* bare a-InGaZnO$_{4}$ surface, Zn atom (bonded to 2 C, and to O and Zn of the surface) of intact adsorbed ZnMe2, adsorption density 0.86 nm⁻²: HSE06 ΔSCF on r2SCAN+rVV10 geometries (remark: its lab check passed, but had no case like this; one small patch, and a learned potential made the glass; its calibration, in a metal, may not carry over; at best metastable, as a reacted form is lower) Zn 2p3/2 binding energy (referenced to the vacuum level of the adsorbate-free surface, calibrated to one measured line) 1028.13 eV
* hydroxylated wurtzite ZnO(0001) surface with 5.6 OH per nm² in bridge sites, surface Zn atom (bonded to 5 O; 1.1 Å below the adsorbate-free surface's top heavy atom; one of 2 alike) beside intact adsorbed aniline, adsorption density 0.92 nm⁻²: r2SCAN ΔSCF on r2SCAN+rVV10 geometries (remark: the slab has an unscreened polarization field; the slab's own field lowers the top's lines by roughly 0.2 eV against the substrate's; its calibration, in a metal, may not carry over; a bond of the surface opens) Zn 2p3/2 binding energy (referenced to the vacuum level of the adsorbate-free surface, calibrated to one measured line) 1024.04 eV